DFT results

Q: What does CHGNet 0.3.0 (machine-learned potential) give for a sheet of In2TeS (remark: doubtful: the cell and its end members may not have kept one structure)?
A: The alloy formation energy referenced to the corresponding InTe and InS sheets is 9.704 meV atom⁻¹.